Calculated properties

r²SCAN+rVV10 predicts that the reaction Zn(C2H5)2(g) → ZnC2H5* + C2H5* (dissociative adsorption; ZnC2H5 goes to the As atom and C2H5 to the In atom) at a threefold atom at the trench's edge and the dimer atom that it bears (bare In and bare As) on clean InAs(001)-β2(2×4) (2.96 nm² cell) (remark: not checked against measurements) has an adsorption energy before reaction (negative if bound) of -1.09 eV and an E$_{rxn}$ (product vs. separated reactants) of -1.21 eV.